Simulation summary

| Formula | System | Theory | Remark | Quadrupole coupling C_Q of ¹⁷O [MHz] | Field-gradient asymmetry η |
|---|---|---|---|---|---|
| amorphous InGaZnO4 of low density (5.53 g/cm³) | O atom (bonded to 1 In, 1 Ga and 2 Zn; 3.28 Å from the defect) at interstitial H (charge -1; as a hydroxyl; nearest metals Zn at 2.5 Å, Zn at 2.5 Å, In at 2.6 Å, Ga at 2.7 Å and Ga at 2.9 Å) | r2SCAN meta-GGA | such values missed their lab check; a learned potential made the glass; metals trap two of the electrons, and in HSE06 such forms are almost never as stable as charge +1 | -3.34 | 0.48 |